DFT results

Within DFT-r2SCAN, Mn3VS6 [R3, no. 146] is found to have a minimum vanadium–sulfur bond distance d_min of 2.37 Å and a minimum manganese–sulfur bond distance d_min of 2.42 Å.